DFT results

## α-cristobalite SiO2(101) with 4.9 single silanols per nm², Hf atom (in Cl3H2HfO3Si; bonded to 3 O, and to 2 O of the surface) of the adsorbed product of the step Hf-O-H* + SiCl4 → Hf-O-SiCl3* + HCl (earlier: HfCl4 binds at O-H and loses Cl as HCl, then H2O replaces the grafted group's Cl with OH, releasing HCl (three times)), coverage 0.61 per nm²
r2SCAN on r2SCAN+rVV10 geometries results
remark: the product may have lower forms
Bader charge of Hf (ground state): 2.64 e
Bader charge of Hf (with the core hole, counting its charge): 2.82 e
adsorbate's gain of Bader electrons with the core hole (which overstates the charge transfer): 0.31

## tungsten (110) surface with an ordered (2×1) oxygen adlayer in three-fold hollows at half-monolayer coverage, full inhibitor layer of (dimethylamino)trimethylsilane (bound by SiMe3(NMe2) → SiC3H9* + C2H6N*), 1.70 nm² cell, 1.2 molecules per nm²
r2SCAN+rVV10 results
remark: sensitive to the site
mean length of the Si-O bonds to the surface: 1.71 Å
mean Bader charge of a molecule's largest adsorbed fragment: 0.84 e
change in the cell's dipole moment from the uninhibited surface (positive if its positive end points outward): 1.38 e Å

## pristine Ru(0001), reaction Ru(tmm)(CO)3 → C7H5O3Ru* + H* (by C-H scission; Ru(tmm)(CO)3 = tricarbonyl(trimethylenemethane)ruthenium) at a full inhibitor layer of (dimethylamino)trimethylsilane (bound by SiMe3(NMe2) → SiC5H14N* + ½ H2; 1.9 per nm²), 1.57 nm² cell, gas at 10 Pa
transition-state theory on r2SCAN+rVV10 results
remark: not checked against measurements; from a constrained structure, not a true saddle; the inhibitors move aside, over an unknown barrier; the rate leaves out the wait in a deeper state, so may be far too fast; the top may be a constrained point on the way into the layer; with estimated vibrations
log10 of the prefactor of the reaction from the adsorbed state in s⁻¹ (250 °C): 12.1
log10 of the rate constant of the reaction from the adsorbed state in s⁻¹ (250 °C): 2.9

## amorphous MgAl2O4, reaction Al-O + H2O → Al-OH + H-O of one molecule with one Al-O bond, at one 1.78 Å bond picked as typical, with the attacked Al bonded to 4 O, and the leaving O to 3 Al at angles of 112° and 117° to the bond
transition-state theory on r2SCAN+rVV10 results
remark: not checked against measurements; a learned potential made the glass; other bonds change too; the search is unsure in glasses with a metal; rough, as the saddle's unstable mode wasn't resolved; the attacked bond doesn't fully break; a higher saddle may lie on the way; no tunnelling or back reaction
log10 of the rate per bond in s⁻¹ (in equilibrium with the gas at 1 bar, 400 °C): -6.2
log10 of the rate per bond in s⁻¹ (in equilibrium with the gas at 1 bar, 900 °C): -1.6

## silicon-doped wurtzite Al₀.₇₅Sc₀.₂₅N (6.25% of the cation sites) with 2.08% compensating cation vacancies, (0001) film at +3% biaxial strain, one quasi-random Al32Sc12Si3N48 cell, single domain
PBEsol results
remark: not checked against measurements
elastic constant C11: 275 GPa
elastic constant C12: 118 GPa
elastic constant C13: 113 GPa
elastic constant C33: 113 GPa
elastic constant C44: 112 GPa

## sphalerite-type GaN with 18.8% Be occupancy of the cation sites and a compensating vacancy fraction of 6.25% on the N sites, stress-free, one quasi-random Ga39Be9N45 cell
HSE06 on r2SCAN+rVV10 geometries results
remark: not checked against measurements
energy relative to the wurtzite phase: 54.1 meV per formula unit

## Si(111) with a full layer of F, one on each top Si atom, etch step (*Si)2SiF2 → the surface without it + SiF2(g) (SiF2 leaving; once the site has reacted with 1 F2), 1.15 nm² cell
RPBE//r2SCAN+rVV10 results
remark: not checked against measurements; an adsorbed atom starts beneath the surface; other bonds change too
reaction energy (to the adsorbed products, before desorption): 1.61 eV

## H-adatom-decorated Mn_W in isolated 1L 2H-WS₂
dielectric-dependent range-separated hybrid r2SCAN results
remark: such values missed their lab check
transition level above valence band (+1/0): 0.88 eV
transition level below conduction band (+1/0): 2.05 eV
transition level relative to the vacuum level (+1/0): -5.55 eV
transition level above valence band (0/-1): 1.90 eV
transition level below conduction band (0/-1): 1.03 eV
transition level relative to the vacuum level (0/-1): -4.53 eV

## bulk crystalline HfO₂ (P21/c), etch reaction HfO2(s) + 4 Hacac(g) → Hf(acac)4(g) + 2 H2O(g)
rev-vdW-DF2//r2SCAN+rVV10 results
remark: only r2SCAN+rVV10 has a lab check's verdict
overall reaction energy per atom removed: 0.08 eV

## hydroxylated α-Al2O3(0001), with 15.3 bridging OH per nm², gain peak (mostly the antisymmetric C-H stretch of CH3 bonded to C; the higher in wavenumber of 2 such) in the infrared difference spectrum (after less before, reacting groups only, field normal to the surface, 20 cm-1 line width) of the step O-H* + Hf(MeCp)2Me(OMe) → O-Hf(MeCp)2(OMe)* + CH4, 1.4 nm² cell
r2SCAN+rVV10 results
remark: not checked against measurements; the product may have lower forms
infrared intensity gained (per cell, as that of one line of the same height): 18 km/mol

## hydrogenated amorphous silicon carbonitride (a-SiCN:H, 21 at.% H, Si₄₆N₃₂C₂₆H₂₈ cell), reaction Si-N + NH3 → Si-NH2 + H-N of one molecule with one Si-N bond, at one 1.73 Å bond picked as typical, with the attacked Si bonded to 1 H, 2 N and 1 C, and the leaving N to 3 Si at angles of 123° and 126° to the bond
r2SCAN+rVV10 results
remark: the glass is a bond-switching model; other bonds change too; this glass's gap and easiest reactions may be those of defects; the attacked bond doesn't fully break
zero-point correction to the reaction energy (from the free gas and the empty glass): 0.20 eV

## Ru at the Σ3 (111)[1-10] symmetric tilt grain boundary (coherent twin) in fcc Cu, substituting for Cu, 3.01 solute atoms per nm²
r2SCAN results
remark: the solute's site lies off the boundary plane
shortest Ru-Cu distance: 2.53 Å
Bader charge of the Ru solute: -0.25 e
expansion normal to the boundary, relative to the clean one: 0.07 Å

## ferroelectric orthorhombic hafnium oxide, Hf-vacancy-assisted migration of Hf-site W, path: the lowest for long-range travel along one line, charge -2
HSE06 results
remark: a rival form or path lies close; not checked against measurements
lowest principal value of the saddle's elastic dipole less the ground state's orientation average (positive if it expands the crystal): -11.8 eV
middle principal value of the saddle's elastic dipole less the ground state's orientation average (positive if it expands the crystal): -1.1 eV
highest principal value of the saddle's elastic dipole less the ground state's orientation average (positive if it expands the crystal): 8.3 eV

## InGaZnO₄ in the amorphous state, O atom (neighbours Zn at 1.98 Å (which has 4 O), In at 2.08 Å (5 O), In at 2.13 Å (4 O), Ga at 2.32 Å (4 O); 2.23 Å from the defect) at an O vacancy (charge 0; the missing O was bonded to 1 In, 2 Ga and 1 Zn; nearest metals Ga at 1.5 Å, Ga at 1.7 Å, Zn at 2.2 Å, In at 2.4 Å and Ga at 3.5 Å)
HSE06 ΔSCF on r2SCAN geometries results
remark: not checked against measurements; a learned potential made the glass
core-level O 1s binding-energy shift (relative to its element's mean in the defect-free film): 0.11 eV

## reaction FeI(CO)(g) + e⁻ → FeI⁻(g) + CO⁺(g) + e⁻
ωB97M-V//ωB97X-D3(BJ) results
remark: not checked against measurements
thermochemical threshold energy at 0 K: 14.00 eV

## CH₂N(CH₂)CHCH* → CH₂NCH₂* + C₂H₂* step on the Ni-terminated (100) facet of δ-Ni₂Si, indexed with b < a < c
rev-vdW-DF2 results
remark: this method missed its lab check
activation barrier from the adsorbed reactant: 1.02 eV

## In-Ga-Zn oxide (amorphous, 3:2:1 metal atomic ratio), O atom (bonded to 1 In, 1 Ga and 1 Zn; to 2 In, 1 Ga and 1 Zn without the defect; 3.60 Å from the defect) at interstitial H (charge -1; as a hydroxyl; nearest metals Zn at 2.6 Å, Ga at 2.6 Å, In at 2.8 Å, Ga at 2.9 Å and Zn at 3.3 Å)
r2SCAN results
remark: not checked against measurements; a learned potential made the glass; metals trap two of the electrons, and in HSE06 such forms are almost never as stable as charge +1; includes a lasting rearrangement of the glass; without the cell's charged background, about 0.2 eV higher per unit of positive charge; with the core hole its sign may differ
initial-state O 1s binding-energy shift (relative to its element's mean in the defect-free film): -0.32 eV
initial-state O 1s binding-energy shift (relative to the same atom without the defect): -0.79 eV

## beta-Ga2O3 (C2/m), C on O's site next to a vacancy of O, charge +1, spin 1/2, on the O site with 3 Ga at a mean 1.91 Å and the O site with 4 Ga at a mean 2.01 Å, about Cs symmetry, nucleus: O with 4 Ga at 1.87 to 2.18 Å, 2.83 Å from the atom with the most spin, mean of 2 alike
DD-PBE0 on HSE06 geometries results
remark: this charge is never the stable one
isotropic ¹⁷O hyperfine coupling a: -8.13 MHz
axial ¹⁷O hyperfine coupling b (A∥ = a + 2b): -2.85 MHz
net spin on the atom (in its Voronoi cell): 0.017 electrons

## elementary step MoO₂Cl₂* → MoOCl₂* + O* on Cl-covered Mo(110) with 5.3 preadsorbed Cl atoms per nm², 1.12 nm² cell
harmonic transition-state theory on r2SCAN+rVV10//rev-vdW-DF2 results
remark: the same calculation in rev-vdW-DF2 missed its lab check on clean surfaces' barriers; the layer rearranges into a higher form than its reference, and a lower one may exist; an adsorbed state may be short-lived; it may split as it lands; may be too fast, as any rise to the separated fragments isn't counted
log10 of the forward rate constant in s⁻¹ (200 °C): 10.3
log10 of the forward rate constant in s⁻¹ (300 °C): 10.7
log10 of the forward rate constant in s⁻¹ (400 °C): 11.0

## isolated neutral S–Te atom pair, lowest electronic state found, classical scattering by the repulsive part of the potential, by centre-of-mass energy
scalar-relativistic PBE0 results
remark: not checked against measurements
momentum-transfer cross section (at 100 eV): 4.44 Å²
momentum-transfer cross section (at 300 eV): 2.63 Å²
momentum-transfer cross section (at 1000 eV): 1.34 Å²

## amorphous gallium zinc oxide with an atomic Ga:Zn ratio of 2:1, O atom (bonded to 3 Ga; 2.83 Å from the defect) at interstitial H (charge -1; as H on metal; nearest metals Ga at 1.6 Å, Zn at 1.8 Å, Ga at 2.9 Å, Ga at 3.2 Å and Zn at 3.2 Å)
HSE06 on r2SCAN geometries results
remark: such values missed their lab check; a learned potential made the glass; usually not the lowest form at this charge; includes a lasting rearrangement of the glass
quadrupole coupling C_Q of ¹⁷O: 6.33 MHz

## [RuF(OH)₃(H₂O)₂]⁻ in aqueous solution, octahedral, doublet
ωB97M-V/SMD//B3LYP-D4 with no outer waters results
intrinsic atomic orbital charge on Ru: 1.33 e
intrinsic atomic orbital charge on the F ligand: -0.76 e
mean intrinsic atomic orbital charge per hydroxide ligand: -0.62 e
mean intrinsic atomic orbital charge per water ligand: 0.14 e
intrinsic atomic orbital charge on the most positive H: 0.433 e
spin population on Ru: 0.88

## isolated neutral Ti–Te atom pair, lowest electronic state found, classical scattering by the repulsive part of the potential, Ti striking Te at rest, by laboratory energy
scalar-relativistic r2SCAN results
remark: not checked against measurements
nuclear stopping cross section (at 138 eV): 259 eV Å²
nuclear stopping cross section (at 413 eV): 472 eV Å²
nuclear stopping cross section (at 1375 eV): 799 eV Å²
nuclear stopping cross section (at 4125 eV): 1230 eV Å²

## substitutional P on the Ni site at the Σ3 (112)[11̄0] symmetric tilt grain boundary of CsCl-type NiAl, one solute atom per 0.80 nm²
PBEsol results
remark: not checked against measurements
Rice-Wang change in the work of separation per solute atom (negative if embrittling) (solute at its most stable site on either fracture surface): -2.32 eV